DFT results

formula, system, theory, I-C-I angle [degrees]
gaseous CFBrI2, name: bromofluorodiiodomethane, ωB97X-D3(BJ), 111